{"compound": "ordered Hf0.4Zr0.6S2", "space_group": "C2/m", "method": "DFT-r2SCAN", "remark": "doubtful: it includes the strain energy of another functional's geometry", "heat of formation [eV per atom]": -1.82}
{"compound": "Td-WTe2", "method": "PBE+D3(BJ)", "near-Fermi-level density of states (DOS, window half-width ≈ 0.4 eV) [states/eV per atom]": 0.294}
{"compound": "In2AlGaP2As2", "space_group": "Fmm2", "method": "DFT-r2SCAN", "avg. distance from Al to its 4 NNs [Å]": 2.432}
{"compound": "VAsO5", "space_group": "Pmn21", "system": "atomically thin sheet, 2 monolayers", "method": "PBE+D3(BJ)", "avg. NN distance rNN [Å]": 1.714, "thickness t measured between outermost atomic centres [Å]": 10.12, "mean interlayer distance [Å]": 4.924}
{"compound": "NbSnS4", "space_group": "P2/m", "system": "neutral S monovacancy (next to 2 Nb and 1 Sn), 24-atom supercell, referenced to the pure elements", "method": "r2SCAN+D3(BJ)-ATM", "energy of formation [eV]": 1.52}
{"compound": "Li4TaNb3O12", "space_group": "R3", "method": "MACE-MPA-0+D3(BJ) (machine-learned potential)", "speed of sound (shear waves, polycrystal) [km s⁻¹]": 3.508, "Debye temperature derived from elastic moduli [K]": 526.2}
{"compound": "Sr2HfTiO6", "space_group": "Fm-3m", "method": "SevenNet-l3i5 (machine-learned potential)", "heat of formation [eV per atom]": -3.25}
{"compound": "SnCSi6", "space_group": "R3m", "system": "(11-20) slab, t_film = 3.7 Å", "method": "DFT-PBEsol", "surface energy γ [J m⁻²]": 0.92}
{"compound": "Ge2Sb4Se3Te5", "space_group": "Cm", "system": "atomically thin sheet, 1-layer", "method": "r2SCAN+rVV10", "remark": "doubtful", "EA [eV]": 5.15}
{"compound": "AuAg", "space_group": "R-3m", "system": "(11-20) surface, 8.8 Å film", "method": "PBE+rVV10L", "remark": "doubtful", "near-Fermi-level density of states (DOS, window half-width ≈ 0.2 eV) [states/eV per atom]": 0.251}
{"compound": "HfCoNiSi2", "space_group": "I-4m2", "method": "SevenNet-l3i5 (machine-learned potential)", "stiffness matrix element C44 [GPa]": 62.38, "Poisson's ratio (Hill)": 0.380, "speed of sound (longitudinal, polycrystalline) [km s⁻¹]": 5.576, "speed of sound (shear waves, polycrystal) [km s⁻¹]": 2.455, "Debye temperature derived from elastic moduli [K]": 346.6}
{"compound": "HfVO4", "space_group": "I-4m2", "method": "rSCAN", "remark": "doubtful", "near-Fermi-level density of states (DOS, window half-width ≈ 0.4 eV) [states/eV per atom]": 0.429, "spin polarisation near the Fermi level [%]": 99.71}